First-principles data

According to DFT (PBEsol), the (11-20) surface plane of rhombohedral CoGe2PdSi2 in R3m, no. 160 (film thickness 7.9 Å) has a work function of 4.85 eV. According to DFT-LDA, the (010) surface of Ca3Ga2Ge4 in C2/m (8.2 Å film) (remark: doubtful: the cells may differ in a second way, such as a distortion that only some of them made, so their differences needn't come from the stated change) has a work function of 3.61 eV. According to DFT (r2SCAN), the (100) surface plane of tetragonal Al2PtYZn in I4mm, no. 107 (film thickness 10.2 Å) has a work function of 4.25 eV. At the hybrid DFT (HSE06) level, the (001) surface plane of monoclinic Sc3Te4 in C2/m, no. 12 (film thickness 12.6 Å) shows a work function of 4.54 eV. At the DFT (PBEsol) level, Bi substituting for Se (next to 3 Sn) in a sheet of Sn3TeSe8 (1 in 24) (remark: doubtful) shows a work function of 5.60 eV. At the vdW-DF2 level, the (010) surface plane of orthorhombic CoHfSi in Pnma, no. 62 (film thickness 7.6 Å) shows a work function of 4.67 eV. According to PBEsol+SOC, a (001) film of Co3Ru2 (parent-cubic {110} orientation, thickness of about 13 Å, with replacement of the outermost ruthenium by iridium) has a work function of 5.02 eV. According to DFT (PBEsol), the (11-20) surface plane of rhombohedral AuCu2La in R3m, no. 160 (film thickness 8.6 Å) has a work function of 3.78 eV. According to r²SCAN+rVV10, the (11-20) surface plane of hexagonal N4NbTa2V in P-6m2, no. 187 (film thickness 7.2 Å) (remark: doubtful) has a work function of 4.31 eV. According to optB88-vdW, the (010) surface plane of monoclinic AsGeW in C2/m, no. 12 (film thickness 9.8 Å) has a work function of 4.96 eV. According to DFT (PBEsol), the (100) surface plane of tetragonal As2CoU in P4/nmm, no. 129 (film thickness 5.9 Å) has a work function of 3.79 eV. At the DFT (PBEsol) level, the (0001) surface of TiZn3 in P63/mmc (6.4 Å film) shows a work function of 4.23 eV. At the hybrid DFT (HSE06) level, a (10-10) film of Sr2Pt3Zn6 (about 13 Å thick (on the ordered crystal's own axes), with Au for the outermost Pt) shows a work function of 3.44 eV. At the hybrid DFT (HSE06) level, the (110) surface of Pt3Ag5 in P4/mmm (5.9 Å film) shows a work function of 4.63 eV. According to DFT (PBEsol), the (010) surface plane of monoclinic NiS4V2 in C2/m, no. 12 (film thickness 4.8 Å) has a work function of 5.19 eV. At the SOGGA level, the (010) surface plane of monoclinic MgPPd3 in P2_1/m, no. 11 (film thickness 3.9 Å) shows a work function of 4.45 eV. At the hybrid DFT (HSE06) level, a (100) film of AgCa2In (parent-cubic {110} orientation, thickness of about 10 Å, with replacement of the outermost calcium by lanthanum) shows a work function of 2.94 eV. According to hybrid DFT (HSE06), the (110) surface plane of tetragonal CuHf2Pd in P4/mmm, no. 123 (film thickness 4.6 Å) has a work function of 4.01 eV. According to OFR2, a (010) film of PdZn5 (approximately 12 Å thick, with In on the outermost Zn sites) has a work function of 3.71 eV. According to HSEsol, a (0001) film of Mg2Pd4Sc3 (~9 Å thick, indexed on the ordered crystal's axes, outermost Sc replaced by Hf) has a work function of 3.02 eV. According to vdW-DF2, the (100) surface of YPd3Au4 in I4/mmm (10.2 Å film) has a work function of 4.53 eV. At the DFT (r2SCAN) level, the (010) surface plane of monoclinic AuZn5 in P2_1/m, no. 11 (film thickness 12.0 Å) shows a work function of 4.09 eV. According to hybrid DFT (HSE06), a (10-10) film of Ti3Ni3GeSi2 (about 10 Å thick (on the ordered crystal's own axes), with Sn for the outermost Si) has a work function of 3.94 eV. According to rev-vdW-DF2, the (11-20) surface of CaPtP in P63/mmc (6.0 Å film) has a work function of 4.06 eV.